DFT results

bare Ni(111) surface, ordered monolayer of the thiol C8H18S (R-SH → RS* + ½ H2, R = octyl), Γ = 4.81 molecules nm⁻², 1/cell by BEEF-vdW on rev-vdW-DF2 geometries (remark: not checked against measurements; uncertain by about 0.2 μB) -> change in the ferromagnetic slab's spin moment on coating -0.4 μB per molecule
bare Co(0001) surface, ordered monolayer of the phosphonic acid C11H26NO3P (R-PO(OH)2 → RPO3H* + ½ H2, R = 11-aminoundecyl), Γ = 4.76 molecules nm⁻², 1/cell by r2SCAN+rVV10 on rev-vdW-DF2 geometries (remark: not checked against measurements; uncertain by about 0.2 μB) -> change in the ferromagnetic slab's spin moment on coating 0.3 μB per molecule